Computed values

| formula | space group | system | theory | first-shell Sn bond distance (max.) [Å] | dilatation ΔV/V [%] |
|---|---|---|---|---|---|
| SnSi2 | Imma | 0.5 GPa | r2SCAN | 2.749 | -0.687 |